Computed values

Compound & Symmetry & Theory & Remark & Harmonic mean of the directional hole effective masses [m_0] \\
\hline
Cu2O2Pb & I41/amd, tetragonal & PBEsol & doubtful & 0.941 \\
ordered PtSe0.75S0.25 & P-1, triclinic & HLE17 & doubtful: the gap is so narrow that the bands may be inverted & 0.770 \\